Calculated properties

r²SCAN run on V4Ru5Zn (R-3m) finished: bulk modulus B = 254 GPa
r²SCAN run on Hf2NiSi2 (C2/m) finished: bulk modulus B = 176 GPa